Calculated properties

With r²SCAN, we obtain for the AgSe(001) surface (Pbca, #61) an ionization potential (IP) of 4.96 eV. With r2SCAN+rVV10, we obtain for the nitronium hexafluoroantimonate(010) surface (Cmmm, #65) an ionization potential (IP) of 9.96 eV. Calculations on the Lu2Sc2Te3Se2S2(011) surface (P-1, #2) with r²SCAN yield an ionization potential (IP) of 5.62 eV. Calculations on the K3TaNb2(BO3)6(0001) surface (P-1, #2) with r²SCAN yield an ionization potential (IP) of 4.91 eV.